First-principles data

Within r2SCAN+rVV10, Cu(O2)F2 (space group C2/m) is found to have a depth of the opposite-spin VBM below the overall VBM of 0.02 eV and an energy separation between the spin-up and spin-down conduction band minima of 1.55 eV. NpNCl (space group R-3m) was studied in r2SCAN+rVV10, where its depth of the opposite-spin VBM below the overall VBM equals 1.22 eV and its energy separation between the spin-up and spin-down conduction band minima equals 0.57 eV.